Crystal  System  Theory  Remark  Result
Si(111) with every atop Si site capped by one H atom  ordered monolayer of the alkene C13H24 (Si-H* + R-CH=CH2 → Si-CH2CH2R*, R = undec-10-enyl), molecular coverage 3.91 nm⁻², 2 per periodic cell  optB88-vdW on rev-vdW-DF2 geometries  not checked against measurements  reaction energy per molecule (from the uncoated surface and the gas, negative if favourable) -2.62 eV
bare NiAl(110)  ordered monolayer of the carboxylic acid C13H23F3O2 (R-COOH → RCOO* + ½ H2, R = 12,12,12-trifluorododecyl), 2.89 molecules per nm², 1 per cell  rev-vdW-DF2  not checked against measurements  reaction energy per molecule (from the uncoated surface and the gas, negative if favourable) -2.46 eV; reaction energy per area (from the uncoated surface and the gas, negative if favourable) -7.1 eV/nm²; work function of the uncoated surface 4.92 eV
unfunctionalized AlN(10-10)  ordered monolayer of the sulfonic acid C12H26O3S (R-SO3H → RSO3* + H*, R = dodecyl, H* on a surface anion), molecular coverage 2.59 nm⁻², 2 per periodic cell  optB88-vdW on rev-vdW-DF2 geometries  not checked against measurements  reaction energy per molecule (from the uncoated surface and the gas, negative if favourable) -6.30 eV
bare CoSi2(111), ending in a Si-Co-Si trilayer  ordered monolayer of the carboxylic acid C5H10O2 (R-COOH → RCOO* + ½ H2, R = butyl), molecular coverage 4.1 nm⁻², 2 per periodic cell  BEEF-vdW on rev-vdW-DF2 geometries  not checked against measurements  reaction energy per molecule (from the uncoated surface and the gas, negative if favourable) -1.26 eV; work function of the uncoated surface 5.37 eV
clean ruthenium (0001) surface  ordered monolayer of the carboxylic acid C7H5F9O2 (R-COOH → RCOO* + ½ H2, R = 1H,1H,2H,2H-perfluorohexyl), molecular coverage 2.65 nm⁻², 1 per periodic cell  r2SCAN+rVV10 on rev-vdW-DF2 geometries  not checked against measurements  reaction energy per molecule (from the uncoated surface and the gas, negative if favourable) -1.95 eV; work function of the uncoated surface 5.18 eV
clean silver (111) surface  ordered monolayer of the phosphonic acid C6H6F9O3P (R-PO(OH)2 → RPO3H* + ½ H2, R = 1H,1H,2H,2H-perfluorohexyl), molecular coverage 2.78 nm⁻², 1 per periodic cell  optB88-vdW on rev-vdW-DF2 geometries  not checked against measurements  reaction energy per molecule (from the uncoated surface and the gas, negative if favourable) -1.82 eV
bare Ni(111)  ordered monolayer of the phosphonic acid C8H19O3P (R-PO(OH)2 → RPO3H* + ½ H2, R = octyl), 4.81 molecules per nm², 1 per cell  optB88-vdW on rev-vdW-DF2 geometries  not checked against measurements  reaction energy per molecule (from the uncoated surface and the gas, negative if favourable) -2.49 eV
clean gold (111) surface  ordered monolayer of the carboxylic acid C7H5F9O2 (R-COOH → RCOO* + ½ H2, R = 1H,1H,2H,2H-perfluorohexyl), molecular coverage 3.43 nm⁻², 1 per periodic cell  rev-vdW-DF2  not checked against measurements; without the herringbone reconstruction  reaction energy per molecule (from the uncoated surface and the gas, negative if favourable) -0.13 eV; reaction energy per area (from the uncoated surface and the gas, negative if favourable) -0.5 eV/nm²; work function of the uncoated surface 5.47 eV